Calculations on diffusion of the Si self-interstitial along the coincidence interface of tetragonal MoSi2(110) with β-Si3N4(0001) (surface cell ratio 3:1, misorientation 29.9°, ε1 = 3.1% and ε2 = 2.8% in Si3N4) with RPBE (remark: the same calculation in r2SCAN missed its lab check; an idealized interface; may depend on the cell's width) yield a migration barrier in the easiest direction minus the bulk's, plus the segregation energy of -3.89 eV.